First-principles data

Calculations on lonsdaleite (C) with r2SCAN yield an energy relative to the C2/m structure of -202.2 meV/atom.